Calculated properties

At the r2SCAN+U+rVV10 level, ReCrF7 [C222_1, No. 20] shows a volume of 12 Å3/atom.
According to r2SCAN+U, Ni3Na2Cl8 [R-3m, No. 166] has a volume of 22 Å3/atom.
At the r2SCAN+rVV10 level, ReGaI6 [P-1, No. 2] shows a ΔE_f of -0.2 eV atom⁻¹.
According to r²SCAN, Be3SiB2 [I-42d, No. 122] has a calculated VBM–CBM gap of 0.2 eV.